## Rh-substituted (Al site) asymmetric 52.2° Σ75 (3 -4 0)/(2 -11 10) boundary in RhAl (CsCl type), antisites at 3.01 at./nm² in the lowest-energy distribution found
DFT (r2SCAN) results
remark: not checked against measurements
per-antisite average segregation energy relative to a bulk RhAl substitutional site (negative values favour segregation): -1.41 eV